Simulation summary

Task: estimate the ωB97X-D3(BJ) result for gaseous GeCl3OCH2CH3.
Answer: magnitude of the dipole moment 1.97 D